iridium (Ir) (Fm-3m), freestanding 1.09 nm (110) film, 8 atomic layers, with 9.5 H atoms/nm² adsorbed in an ordered layer on the top face, 300 K, current along [001] by PBEsol on rescaled r2SCAN geometries (remark: not checked against measurements) => width-normalized ballistic conductance at ΔE_F = -0.2 eV 14.1 G₀/nm, width-normalized ballistic conductance at ΔE_F = -0.1 eV 16.1 G₀/nm, width-normalized ballistic conductance at ΔE_F = +0.1 eV 13.2 G₀/nm, width-normalized ballistic conductance at ΔE_F = +0.2 eV 15.0 G₀/nm
NbAs (I41md), free-standing 0.59 nm thick (001) film, 4 atomic layers, unlike faces with the top one Nb-terminated, 300 K, current along the more conductive in-plane <100> axis by r2SCAN meta-GGA (remark: not checked against measurements; magnetic here, unlike the bulk, perhaps spuriously) => width-normalized ballistic conductance at ΔE_F = -0.2 eV 4.32 G₀/nm, width-normalized ballistic conductance at ΔE_F = -0.1 eV 3.27 G₀/nm, width-normalized ballistic conductance at ΔE_F = +0.1 eV 2.64 G₀/nm, width-normalized ballistic conductance at ΔE_F = +0.2 eV 2.94 G₀/nm
scandium trialuminide (Al3Sc) (Pm-3m), freestanding 1.02 nm (100) film, 5 atomic layers, both faces Al-terminated, with 6 Cl atoms/nm² adsorbed in an ordered layer on the top face, 300 K, current along [011] by PBEsol on rescaled r2SCAN geometries (remark: not checked against measurements) => conductance per unit width in the ballistic limit 5.08 G₀/nm, ballistic conductance per unit cross-sectional area 0.387 ×10¹⁵ S/m², conductance per unit cross section relative to bulk in the ballistic limit 0.671, (σ/τ)/(σ/τ)_bulk at equal constant τ 0.546, ballistic conductance ratio G/G_clean (same crystallographic direction) 0.745
nickel monosilicide (NiSi) (Pnma), freestanding 0.84 nm (001) film, 12 atomic layers, both faces Si-terminated and cut 0.59 Å above the next Ni layer, 300 K, current along [010] by PBEsol on rescaled r2SCAN geometries (remark: not checked against measurements; a slightly lower magnetic state may exist) => conductance per unit width in the ballistic limit 6.83 G₀/nm, ballistic conductance per unit cross-sectional area 0.635 ×10¹⁵ S/m², conductance per unit cross section relative to bulk in the ballistic limit 1.10, (σ/τ)/(σ/τ)_bulk at equal constant τ 0.816
rhodium aluminide (RhAl) (Pm-3m), freestanding 1.12 nm (111) film, 13 atomic layers, both faces Al-terminated, 300 K, current along [10-1] by PBEsol + non-self-consistent spin-orbit coupling on rescaled r2SCAN geometries (remark: not checked against measurements) => width-normalized ballistic conductance at ΔE_F = -0.2 eV 8.40 G₀/nm, width-normalized ballistic conductance at ΔE_F = -0.1 eV 8.17 G₀/nm, width-normalized ballistic conductance at ΔE_F = +0.1 eV 7.64 G₀/nm, width-normalized ballistic conductance at ΔE_F = +0.2 eV 5.58 G₀/nm
ruthenium (Ru) (P63/mmc), freestanding 1.07 nm (0001) film, 5 atomic layers, with 7.9 F atoms/nm² adsorbed in an ordered layer on the top face, 300 K, current along [11-20] by RPBE on rescaled r2SCAN geometries (remark: not checked against measurements) => width-normalized ballistic conductance at ΔE_F = -0.2 eV 16.8 G₀/nm, width-normalized ballistic conductance at ΔE_F = -0.1 eV 18.8 G₀/nm, width-normalized ballistic conductance at ΔE_F = +0.1 eV 20.2 G₀/nm, width-normalized ballistic conductance at ΔE_F = +0.2 eV 20.1 G₀/nm
RuAl (Pm-3m), free-standing 0.63 nm thick (110) film, 3 atomic layers, 300 K, current along [001] by RPBE on rescaled r2SCAN geometries (remark: not checked against measurements) => width-normalized ballistic conductance at ΔE_F = -0.2 eV 9.64 G₀/nm, width-normalized ballistic conductance at ΔE_F = -0.1 eV 8.63 G₀/nm, width-normalized ballistic conductance at ΔE_F = +0.1 eV 8.84 G₀/nm, width-normalized ballistic conductance at ΔE_F = +0.2 eV 7.36 G₀/nm
rhodium metal (Rh) (Fm-3m), freestanding 1.14 nm (100) film, 6 atomic layers, with 6.9 O atoms/nm² adsorbed in an ordered layer on the top face, 300 K, current along [011] by PBEsol on rescaled r2SCAN geometries (remark: not checked against measurements) => width-normalized ballistic conductance at ΔE_F = -0.2 eV 20.0 G₀/nm, width-normalized ballistic conductance at ΔE_F = -0.1 eV 19.8 G₀/nm, width-normalized ballistic conductance at ΔE_F = +0.1 eV 19.3 G₀/nm, width-normalized ballistic conductance at ΔE_F = +0.2 eV 20.0 G₀/nm